DFT results

crystal & symmetry & case & functional & result \\
\hline
Os2Fe4GaSn & Amm2 & -2.4% biaxial strain in the (010) plane & PBEsol & longest Os–neighbour distance in the first coordination sphere 2.783 Å; strain component in the direction normal to (010) 2.678 % \\
Os$_4$Sr$_2$GeP$_3$ & Amm2 & at p = 12 GPa & r2SCAN & longest Os–neighbour distance in the first coordination sphere 2.443 Å; dilatation ΔV/V -10.44 % \\